Calculated properties

Zr4Ru [I4/m], neutral Zr vacancy, 25-atom cell; PBEsol; mean density of states in a window of roughly ±0.4 eV centred on EF: 1.060 states/eV per atom
calcium ruthenium oxide (Ca2Ru2O7) [#141], In at the Ru position, 1-in-8 replacement; r2SCAN; mean density of states in a window of roughly ±0.4 eV centred on EF: 0.682 states/eV per atom
hexagonal dichromium nitride; AM05; mean density of states in a window of roughly ±0.4 eV centred on EF: 1.078 states/eV per atom
Ti4GeC2P [#187], neutral P antisite on the Ge site, 32 atoms/cell; HSE06; mean density of states in a window of roughly ±0.4 eV centred on EF: 0.328 states/eV per atom
Mg2Pd3Sn3 [P63/mcm]; AM05; mean density of states in a window of roughly ±0.4 eV centred on EF: 0.339 states/eV per atom
Ta4GaP [P4/mcc], Al substituting for Ga, 1 in 4; SOGGA; mean density of states in a window of roughly ±0.4 eV centred on EF: 0.540 states/eV per atom
Co4CuAl5 [P4/mmm]; BEEF-vdW; mean density of states in a window of roughly ±0.4 eV centred on EF: 0.431 states/eV per atom
strontium titanium osmium oxide (Sr2TiOsO6) [#225], neutral Sr-site vacancy, 40 atoms/cell; r2SCAN; mean density of states in a window of roughly ±0.4 eV centred on EF: 0.484 states/eV per atom
intermetallic Au5Ag3In6Sn2 [#25]; OFR2; mean density of states in a window of roughly ±0.4 eV centred on EF: 0.328 states/eV per atom
intermetallic BaMg2AuAg [#107]; HSEsol; mean density of states in a window of roughly ±0.4 eV centred on EF: 0.449 states/eV per atom
B20 nickel monosilicide, Al at the Si position, 1-in-16 replacement; PBEsol (remark: doubtful: the average over energy may be far from the value at the Fermi level itself, and can even change the other way); mean density of states in a window of roughly ±0.4 eV centred on EF: 0.337 states/eV per atom
Zn2Co2Ir2TiZr [#115]; r2SCAN; mean density of states in a window of roughly ±0.4 eV centred on EF: 0.319 states/eV per atom